HfGeSi2Te8 in P3m1 was studied in r2SCAN (remark: doubtful: the result may have an error that comes from the set-up or the analysis), where its average distance from the Te site to its first coordination shell equals 2.602 Å.
Within PBE, BaNCTeCl in P21/m is found to have an average distance from the Te site to its first coordination shell of 2.023 Å.